According to ωB97X-V, the reactant complex (RC) of the silylation ReCl$_{5}$(g) + Si$_{2}$H$_{6}$(g) → Re(SiH$_{3}$)Cl$_{4}$(g) + SiH$_{3}$Cl(g) (on the triplet surface) has a d(Re–H) of the additional bond between the reactants of 1.96 Å, a Mayer bond order of the extra rhenium–hydrogen bond connecting the two reactant fragments of 0.29, an overall charge on the first reactant's atoms by Hirshfeld (stockholder) partitioning of -0.11 e and an α minus β electron population on the first reactant's atoms of 2.00.